Computed values

Crystal	Case	Theory	Remark	ΔG of reaction (25 °C) [kJ mol⁻¹]
reaction Br₂ + Cd(OH)(SH)(H₂O)₂ → SHBr + CdBr(OH)(H₂O)₂ in aqueous solution	non-ionized species at 1 mol·L⁻¹ in pure water, solvent not modeled explicitly	r²SCAN-D4/SMD//B3LYP-D4	checked against only a few measurements	-91.1
reaction SiF₃(NHBH₂) + HF → BH₂(NH₂) + SiF₄ in aqueous solution	non-ionized species at 1 mol·L⁻¹ in pure water, solvent not modeled explicitly	LC-ωPBE-D3(BJ)/SMD//B3LYP-D4	checked against only a few measurements; the continuum hydrates HF too weakly	-62.8